DFT results

Compound, Symmetry, expt., Functional, Calculated band gap [eV]
wurtzite zinc sulfide, P6_3mc, "band gap 3.91 eV (2H, 2 K, gap at Gamma)", DD-r²SCANH with spin-orbit coupling, 4.05